DFT results

Crystal, Symmetry, Theory, Result
ordered Sr₀.₅Ca₀.₅Mg, P4/mmm, DFT-r2SCAN, mean net atomic charge of Sr from Bader analysis 1.14 e; mean net atomic charge of Ca from Bader analysis 1.20 e; mean net atomic charge of Mg from Bader analysis -1.17 e
CsDyS₂, P6₃/mmc, r²SCAN+rVV10, mean net atomic charge of Cs from Bader analysis 0.78 e; mean net atomic charge of Dy from Bader analysis 1.97 e; mean net atomic charge of S from Bader analysis -1.38 e
Al₂Ge₂La₃, C2/m, DFT-r2SCAN, mean net atomic charge of La from Bader analysis 1.34 e; mean net atomic charge of Al from Bader analysis -0.16 e; mean net atomic charge of Ge from Bader analysis -1.86 e
IrMo₅Nb₆, Immm, DFT-r2SCAN, mean net atomic charge of Nb from Bader analysis 0.75 e; mean net atomic charge of Mo from Bader analysis -0.53 e; mean net atomic charge of Ir from Bader analysis -1.86 e
CuSe₇SnY₃, P6₃, DFT-r2SCAN, mean net atomic charge of Y from Bader analysis 1.98 e; mean net atomic charge of Cu from Bader analysis 0.27 e; mean net atomic charge of Sn from Bader analysis 1.29 e; mean net atomic charge of Se from Bader analysis -1.07 e
Cr₂Mo₂V₃, C2/m, DFT-r2SCAN, mean net atomic charge of V from Bader analysis 0.53 e; mean net atomic charge of Mo from Bader analysis -0.70 e; mean net atomic charge of Cr from Bader analysis -0.10 e
CoPt₂Zn, Pmmm, DFT-r2SCAN, mean net atomic charge of Co from Bader analysis 0.63 e; mean net atomic charge of Pt from Bader analysis -0.64 e; mean net atomic charge of Zn from Bader analysis 0.64 e
Zr6RuIr, I4/mmm, DFT-r2SCAN, mean net atomic charge of Zr from Bader analysis 0.62 e; mean net atomic charge of Ru from Bader analysis -1.55 e; mean net atomic charge of Ir from Bader analysis -2.14 e
CuNiSn₂Y, I-4m2, DFT-r2SCAN, mean net atomic charge of Y from Bader analysis 1.69 e; mean net atomic charge of Ni from Bader analysis -0.48 e; mean net atomic charge of Cu from Bader analysis -0.31 e; mean net atomic charge of Sn from Bader analysis -0.45 e
BaGe₄Pd₄, I4/m, DFT-r2SCAN, mean net atomic charge of Ba from Bader analysis 1.31 e; mean net atomic charge of Pd from Bader analysis -0.47 e; mean net atomic charge of Ge from Bader analysis 0.14 e
Hf8C3N3S2, P-3m1, DFT-r2SCAN, mean net atomic charge of Hf from Bader analysis 1.92 e; mean net atomic charge of C from Bader analysis -2.14 e; mean net atomic charge of N from Bader analysis -2.02 e; mean net atomic charge of S from Bader analysis -1.45 e
Ni, -, DFT-r2SCAN, mean net atomic charge of Ni from Bader analysis 0.00 e
C9H10N4O2S, P-1, r²SCAN+rVV10, mean net atomic charge of C from Bader analysis 0.64 e; mean net atomic charge of H from Bader analysis 0.17 e; mean net atomic charge of O from Bader analysis -1.22 e; mean net atomic charge of N from Bader analysis -1.31 e; mean net atomic charge of S from Bader analysis 0.18 e
Ba₃OSSe, P2₁/m, r²SCAN+rVV10, mean net atomic charge of Ba from Bader analysis 1.44 e; mean net atomic charge of O from Bader analysis -1.41 e; mean net atomic charge of Se from Bader analysis -1.47 e; mean net atomic charge of S from Bader analysis -1.45 e
AsSc₆Sn₂, P-62m, DFT-r2SCAN, mean net atomic charge of Sc from Bader analysis 1.24 e; mean net atomic charge of Sn from Bader analysis -2.45 e; mean net atomic charge of As from Bader analysis -2.51 e
SrBi2InO6, R3, DFT-r2SCAN, mean net atomic charge of Sr from Bader analysis 1.62 e; mean net atomic charge of Bi from Bader analysis 2.02 e; mean net atomic charge of In from Bader analysis 1.93 e; mean net atomic charge of O from Bader analysis -1.27 e
N₃O₉Sc, P2₁/c, r²SCAN+rVV10, mean net atomic charge of Sc from Bader analysis 2.16 e; mean net atomic charge of N from Bader analysis 0.91 e; mean net atomic charge of O from Bader analysis -0.54 e
ordered Pd₂Sn₀.₅Ge₀.₅, Pnma, DFT-r2SCAN, mean net atomic charge of Pd from Bader analysis -0.29 e; mean net atomic charge of Sn from Bader analysis 0.71 e; mean net atomic charge of Ge from Bader analysis 0.45 e
CuFe₃Sc₂, P6₃/mmc, DFT-r2SCAN, mean net atomic charge of Sc from Bader analysis 1.43 e; mean net atomic charge of Fe from Bader analysis -0.64 e; mean net atomic charge of Cu from Bader analysis -0.93 e
HfIn₃Ir₂Ti₂, Amm2, DFT-r2SCAN, mean net atomic charge of Hf from Bader analysis 1.58 e; mean net atomic charge of Ti from Bader analysis 1.43 e; mean net atomic charge of Ir from Bader analysis -1.86 e; mean net atomic charge of In from Bader analysis -0.24 e
TaNb6Rh2, C2/m, DFT-r2SCAN, mean net atomic charge of Ta from Bader analysis 0.57 e; mean net atomic charge of Nb from Bader analysis 0.37 e; mean net atomic charge of Rh from Bader analysis -1.40 e
aphthitalite (K₁.₅Na₀.₅SO₄), -, DFT-r2SCAN, mean net atomic charge of K from Bader analysis 0.88 e; mean net atomic charge of Na from Bader analysis 0.91 e; mean net atomic charge of S from Bader analysis 4.06 e; mean net atomic charge of O from Bader analysis -1.46 e
GeInPd₂Sr, P4/nmm, DFT-r2SCAN, mean net atomic charge of Sr from Bader analysis 1.42 e; mean net atomic charge of Pd from Bader analysis -0.79 e; mean net atomic charge of In from Bader analysis 0.19 e; mean net atomic charge of Ge from Bader analysis -0.03 e
FePd, P4/nmm, DFT-r2SCAN, mean net atomic charge of Fe from Bader analysis 0.38 e; mean net atomic charge of Pd from Bader analysis -0.38 e